Task: estimate the PBE result for a neutral Se-on-S antisite (site 3 of 3) in In4S5Se (C2) (40-atom cell, from the pure elements) (remark: doubtful: it includes the strain energy of another functional's geometry).
Answer: formation energy 0.27 eV